DFT results

Compound	Space group	Case	Theory	Remark	Result
chromium(VI) oxide	Pm$\bar{3}$m	-	PBEsol+DMFT	not the ground state	largest paramagnetic-state d-shell local moment at long times 2.759 Bohr magnetons; maximum instantaneous local moment of a d shell 3.167 Bohr magnetons
SnVS$_3$Se	Ima2	biaxial ε$_∥$ = -2%, (001) plane	PBEsol+DMFT	-	largest paramagnetic-state d-shell local moment at long times 0.834 Bohr magnetons; maximum instantaneous local moment of a d shell 1.912 Bohr magnetons; quasiparticle mass renormalisation 1.784
Ag$_2$Au$_2$Ti$_7$Zr	I4mm	biaxial ε$_∥$ = +1.5%, (001) plane	PBEsol+DMFT	-	largest paramagnetic-state d-shell local moment at long times 0.104 Bohr magnetons; maximum instantaneous local moment of a d shell 1.679 Bohr magnetons; quasiparticle mass renormalisation 1.143
Fe2Al3	P-3m1	on the lattice of Fe2Ga3	PBEsol+DMFT	-	largest paramagnetic-state d-shell local moment at long times 0.821 Bohr magnetons; maximum instantaneous local moment of a d shell 1.854 Bohr magnetons; quasiparticle mass renormalisation 1.993
Al$_2$CuCo$_3$	P3m1	-	PBEsol+DMFT	-	largest paramagnetic-state d-shell local moment at long times 0.552 Bohr magnetons; maximum instantaneous local moment of a d shell 1.518 Bohr magnetons; quasiparticle mass renormalisation 1.841
In$_3$NiMn$_2$	P4/mmm	biaxial ε$_∥$ = +1%, (110) plane	PBEsol+DMFT	-	largest paramagnetic-state d-shell local moment at long times 3.258 Bohr magnetons; maximum instantaneous local moment of a d shell 3.455 Bohr magnetons
NiCaO	P4$_2$/mmc	-	PBEsol+DMFT	-	largest paramagnetic-state d-shell local moment at long times 0.014 Bohr magnetons; maximum instantaneous local moment of a d shell 0.846 Bohr magnetons
Cs2NaMnH6	P-3m1	-3% biaxial strain in the (0001) plane	PBEsol+DMFT	-	largest paramagnetic-state d-shell local moment at long times 2.246 Bohr magnetons; maximum instantaneous local moment of a d shell 2.525 Bohr magnetons